compound, symmetry, theory, remark, result
monoclinic CsAuCl4, C2/c, HSE, -, calculated band gap 3.02 eV
Ca3Mn3SnGe2, Cmme, r2SCAN+rVV10, -, ΔHf -0.59 eV/atom
tetragonal KAgS, P4/nmm, HSE, -, calculated band gap 1.71 eV
Ba10Tb6O15I8, Pmmm, r2SCAN+rVV10, 4f levels left out, calculated band gap 3.48 eV